First-principles data

Crystal & Case & Method & Remark & ¹⁷O quadrupole coupling constant (C_Q) [MHz] \\
\hline
low-density amorphous InGaZnO4 (5.53 g/cm³) & O atom (bonded to 2 In and 1 Ga at 1.85 to 2.19 Å), pristine, quenched model 6 & LAK on r2SCAN geometries & such values missed their lab check; a learned potential made the glass & 3.89 \\
amorphous InGaZnO_x (In/Ga/Zn molar ratio 4/2/3) & O atom (bonded to 4 In at 2.18 to 2.31 Å), pristine, quenched model 3 & LAK on r2SCAN geometries & such values missed their lab check; a learned potential made the glass & -2.15 \\
amorphous In-Ga-Zn oxide (In:Ga:Zn = 1:2:1) & O atom (bonded to 3 Ga; 2.73 Å from the defect) at interstitial H (charge -1; as a hydroxyl; nearest metals In at 2.6 Å, Ga at 2.6 Å, In at 2.6 Å, Ga at 2.9 Å and Ga at 3.3 Å) & LAK on r2SCAN geometries & such values missed their lab check; a learned potential made the glass; metals trap two of the electrons, and in HSE06 such forms are almost never as stable as charge +1; includes a lasting rearrangement of the glass & 5.46 \\
amorphous In-Ga oxide (In:Ga = 1:1) & O atom (bonded to 2 In and 2 Ga; 3.54 Å from the defect) at an O vacancy (charge 0; the missing O was bonded to 3 In and 1 Ga; nearest metals Ga at 1.8 Å, In at 1.8 Å, In at 2.2 Å, In at 2.5 Å and Ga at 3.3 Å) & HSE06 on r2SCAN geometries & such values missed their lab check; a learned potential made the glass & 3.71 \\